First-principles data

ZnSiO3 (Pnc2, #30), (010) facet, film thickness 7.2 Å by HISS -> ionization energy 8.41 eV
ordered CdS0.2Se0.8 (I-4m2, #119), (100) facet, film thickness 8.5 Å by optB86b-vdW -> ionization energy 5.83 eV
InSbSe (Pm, #6), ultrathin sheet, 2 layers thick by GAM (remark: doubtful) -> ionization energy 4.56 eV
BaTiO3 (C2/m, #12), (001) facet, film thickness 6.0 Å by GAM -> ionization energy 5.38 eV
In3Te2, slab model of the (11-20) surface, thickness of about 9 Å, with substitution of the outermost In by Sc by DFT (LDA) -> ionization energy 4.27 eV
InSb3STe5 (Cm, #8), ultrathin sheet, 3 layers thick by r2SCAN+D3(BJ) (remark: doubtful) -> ionization energy 5.20 eV
pyrite-type PbO2 (Pa-3), (001) surface, 10.8 Å film by HLE17 -> ionization energy 9.23 eV
LiMgN (F-43m, #216), (110) facet, film thickness 3.5 Å by DFT (r2SCAN) -> ionization energy 3.39 eV
Ba3Lu2O6 (I4/mmm, #139), (101) facet, film thickness 4.2 Å by r2SCAN+rVV10 -> ionization energy 4.23 eV
Cd3Zn2SeTe4 (Imm2), (010) surface, 4.4 Å film by HISS -> ionization energy 6.02 eV
CuHgInTe3 (Cm, #8), (010) facet, film thickness 4.4 Å by DFT-PBEsol -> ionization energy 4.73 eV
ordered Ge0.75Si0.25 (P21/m, #11), (100) facet, d_slab = 13.7 Å, hydrogen termination by HSEsol -> ionization energy 4.67 eV
KScSeTe (R3m, #160), (11-20) facet, film thickness 6.1 Å by HLE17 -> ionization energy 5.18 eV
KNa2VO4, slab model of the (100) surface, film thickness ~14 Å, plane indexed on the ordered lattice, Se replacing the outermost O atoms by DFT (r2SCAN) -> ionization energy 6.40 eV
NaSnF2Br (P21/m), (001) surface, 7.7 Å film by DFT-PBEsol -> ionization energy 5.65 eV
SrGaTaO5 (C2/c, #15), (110) facet, film thickness 10.4 Å by vdW-DF-cx -> ionization energy 5.88 eV
Ti3Pt2NiSi3 (Imm2), (100) surface, 8.1 Å film by hybrid DFT (HSE06) -> ionization energy 4.23 eV
In8TeS2Se5 (Pm, #6), ultrathin sheet, 2 layers thick by DFT (LDA) (remark: doubtful) -> ionization energy 5.62 eV
InBr2 (Pnna), (001) surface, 15.5 Å film by r2SCAN+SOC -> ionization energy 6.86 eV
CdHg3Se2Te2 (R3m, #160), (11-20) facet, film thickness 6.7 Å by DFT (LDA) -> ionization energy 5.29 eV
MgC2 (P42/mnm, #136), (110) facet, film thickness 13.9 Å by DFT-PBEsol -> ionization energy 6.35 eV
ordered AlP0.6Sb0.4 (Imm2, #44), (100) facet, film thickness 4.1 Å by r2SCAN+rVV10 -> ionization energy 5.89 eV
Cs2OsO2Cl4 (I4/mmm, #139), (100) facet, film thickness 14.4 Å by DFT-PBEsol -> ionization energy 5.75 eV
Ra2TlTaO6 (Fm-3m), (110) surface, 12.0 Å film by DFT-PBEsol -> ionization energy 5.59 eV